Calculated properties

With HISS, we obtain for an interstitial H atom next to Si-site Ge in 4H-SiC (cubic-like Si lattice site (k), N↑ − N↓ = 0 at charge +1 and 1 at charge 0 (moments in μB), local-minimum but not lowest-energy structure at charge +1) (remark: one charge is never the lowest (negative U); one vibration describes it poorly; such values missed their lab check) a SHR in charge state +1, from the geometry of charge state 0 of 22, a 1D effective phonon energy ħΩ, charge +1, +1/0 CCD of 139 meV and a 1D effective phonon energy ħΩ, charge 0, +1/0 CCD of 76 meV.
Calculations on the O atom (of those within 4 Å) whose 1s level changes most at an O vacancy (charge +2) in amorphous In-Ga-Zn-O (In:Ga:Zn = 2:1:3) with HSE06 ΔSCF on r2SCAN geometries (remark: not checked against measurements; a learned potential made the glass; some sites include a lasting rearrangement of the glass) yield a 1σ width of the O 1s core-level shift (CLS) distribution for 30 sites of 0.43 eV.
With r²SCAN, we obtain for O-site N next to Zr-site La in monoclinic ZrO2 in P21/c (charge 0, at a 4-fold site of O, C1 symmetry, atom: the defect's N, with 1 O, 3 Zr and 1 La as neighbours) a largest wavenumber from the one-atom partial Hessian (rest of the lattice frozen) of 674 cm^-1, an Einstein wavenumber along the intermediate principal axis (all other atoms fixed) of 646 cm^-1 and a lowest principal Einstein frequency of the atom with the rest of the lattice held fixed of 438 cm^-1.
Calculations on gaseous Pd(NH2)(acac)⁻ (doublet, anion of: (acetylacetonato)(amido)palladium) with ωB97X-D3(BJ) yield a Hirshfeld charge on Pd of 0.34 e, a Hirshfeld charge on the NH2 ligand of -0.56 e, a Hirshfeld fragment charge q(acac) of -0.78 e, a Hirshfeld spin on Pd of 0.81, a Hirshfeld spin density on the amido ligand of 0.12 and a Hirshfeld spin population on the acetylacetonato ligand of 0.08.
With r²SCAN, we obtain for Cl substituting for Si at the metastable form of the coincidence interface of C54 TiSi2(001) with N-terminated TiN(111) (1 solute per 1.38 nm², 7:19 surface-cell coincidence, twist 4.2°, TiN strain -3.1% and -3.6%, axes set so that a < b < c) (remark: not checked against measurements; an idealized interface, with no sites tried inside the TiN; the clean interface may be only metastable; the fracture surfaces are metastable; the host has moments that may be an artifact; the conductor would break within itself first) a free surface segregation energy, bulk TiSi2 substitutional site → TiSi2 fracture surface (negative when surface-bound) of -4.51 eV.
With HSE06-D3(BJ) on r2SCAN+rVV10 geometries, we obtain for a bilayer of GaSe-type GaInS2 (S-Ga-In-S from the bottom) sliding from AbbA BccB to AbbA CaaC stacking (registry given bottom first, anions in caps) (remark: not checked against measurements) a change in electrostatic potential difference across the slab (vacuum above minus vacuum below) of -5.4 mV and a reversible 2D polarisation P⊥ (half the absolute change in perpendicular dipole moment per unit area) of 0.024 pC/m.
With r²SCAN, we obtain for Ta occupying an interfacial Ti site in the coherent C54 TiSi2(001)/O-terminated α-quartz SiO2(0001) heterostructure (1 solute per 0.59 nm², 1:1 surface-cell coincidence, twist 0.1°, SiO2 strain -2.9% and -3.4%, axes set so that a < b < c) (remark: this method missed its lab check; an idealized interface, with no sites tried inside the SiO2; the host has moments that may be an artifact; the conductor would break within itself first; the fracture surfaces are metastable; the bare oxygen-rich face may have a lower form) an effect of solute on work of separation, per solute atom, Rice-Wang (positive = cohesion-enhancing, negative = embrittling), TiSi2-side fracture surface carrying the solute of -0.03 eV and an areal change in work of separation caused by the solute (negative if embrittling), solute on the TiSi2 fracture surface of -0.01 J/m².
With r2SCAN+rVV10 on rev-vdW-DF2 geometries, we obtain for an ordered monolayer of the phosphonic acid C4H11O3P (R-PO(OH)2 → RPO3H* + H*, R = butyl, H* on a surface anion) on pristine (110) surface of rutile SnO2 (remark: not checked against measurements; sensitive to the slab's thickness; a small difference, which magnifies errors; at one density or more, a proton has passed between the heads, so the equation gives their average form; at one density or more, protons moved, so the layer isn't quite the equation's product) a reaction energy per additional molecule as coverage goes from 2.33 to 3.11 nm⁻² (negative if favourable) of -2.2 eV.
With PBEsol on HSE06 geometries, we obtain for Hf-site Ti next to O-site C in ferroelectric orthorhombic HfO2 (charge +1, spin 1/2, on the O site with 3 Hf at a mean 2.10 Å, about C1 symmetry, nucleus: O with 3 Hf at 2.04 to 2.12 Å, 2.64 Å from the atom with the most spin) (remark: this charge is never the stable one; the electron may be partly the host's own) a ¹⁷O hyperfine coupling (Axx + Ayy + Azz)/3 of -9.46 MHz, a ¹⁷O dipolar hyperfine coupling T (A∥ = a_iso + 2T) of -4.17 MHz, an e²qQ/h for ¹⁷O of 1.61 MHz and a Voronoi spin population of the atom of 0.029 electrons.
Calculations on SiH3Cl* on CO-precovered Si-terminated t-MoSi2(112) (9.7 CO per nm²) (cell cross-section 1.24 nm^2) with rev-vdW-DF2 (remark: this method missed its lab check on clean surfaces; the surface itself rearranges; the layer rearranges into a lower form than its reference; an adsorbed state may be short-lived; the layer has a lower arrangement that the search missed; may include a further rebuilding of the surface) yield an energy of adsorption (negative = exothermic) of -0.30 eV and an adsorption energy penalty vs. the clean surface (positive = weaker binding) of 0.04 eV.
Calculations on gaseous AlF2(NH2) (name: amidodifluoroaluminium) with G0W0@ωB97X-D3(BJ)//ωB97X-D3(BJ) yield a binding energy of occupied level 1, counted from the highest, with levels of like energy grouped of 10.9 eV.
With ωB97M-V without VV10//ωB97X-D3(BJ), we obtain for gaseous Hf(NMe2)3(NSi2H6) (name: tris(dimethylamido)(disilylamido)hafnium) a permanent dipole moment of 2.29 D.
Calculations on the band of the scissor of NH2 bonded to Si (one mode per cell) at the reacting site before the step N-HfCl2(NH2)* + NH3 → N-HfCl(NH2)2* + HCl (earlier: HfCl4 binds at N-H and loses Cl as HCl, then NH3 replaces the grafted group's Cl with NH2, releasing HCl) on β-Si3N4(0001) surface terminated with 6.0 NH2 and 6.0 NH per nm² (supercell cross-section 1.5 nm²) with GGA-PBEsol (remark: not checked against measurements; rough, from few k-points) yield an IR intensity per cell summed over both in-plane directions of 14 km/mol.
Calculations on tetragonal (P42/nmc) Hf0.75Zr0.25O2 with Mg on 6.25% of the cation sites and compensating vacancies on 3.12% of the O sites (stress-free, one quasi-random Hf23Zr7Mg2O62 cell) with r2SCAN+rVV10 (remark: the tetragonal cell is distorted, and is tetragonal only on average) yield a mean net Bader charge of Mg of 1.77 e, a mean net Bader charge of Hf of 2.73 e, a mean net Bader charge of Zr of 2.70 e and a mean net Bader charge of O of -1.37 e.
Calculations on wurtzite GaN alloyed with Mg and Mo at 6.25% and 2.08% of the cation sites, respectively (stress-free, single Ga44Mg3MoN48 special quasirandom structure, lowest-barrier path found without constraints for polarization reversal in 48 formula units) with LDA (remark: not checked against measurements) yield a switching barrier Eb of 107.4 meV per formula unit.
Calculations on the gas-phase abstraction reaction between Rh(Me-amd)(CO)2 and NH2 producing Rh(CH3NC(CH3)NCH2)(CO)2 plus NH3 (Me-amd: N,N'-dimethylacetamidinate) with transition-state theory with Eckart tunneling on PW6B95-D3(BJ)//ωB97X-D3(BJ) (remark: not checked against measurements; overstated, as the saddle lies below the reactants) yield a log10 of the bimolecular rate constant in cm³/(molecule·s) at 100 °C (high-pressure limit) of -12.2, a log10 of the bimolecular rate constant in cm³/(molecule·s) at 200 °C (high-pressure limit) of -12.7, a log10 of the bimolecular rate constant in cm³/(molecule·s) at 300 °C (high-pressure limit) of -12.9 and a log10 of the bimolecular rate constant in cm³/(molecule·s) at 400 °C (high-pressure limit) of -13.0.